{"formula": "tetragonal ZrOS", "sg": "P4/nmm", "case": "+1.5% biaxial strain in the (001) plane", "xc": "HSE06@PBE", "theoretical electronic band gap [eV]": 2.00}
{"formula": "GaBSb₂", "sg": "R3m, no. 160", "xc": "DFT-PBEsol", "remark": "doubtful", "density of states within about 0.2 eV of the Fermi energy [states/eV per atom]": 0.066}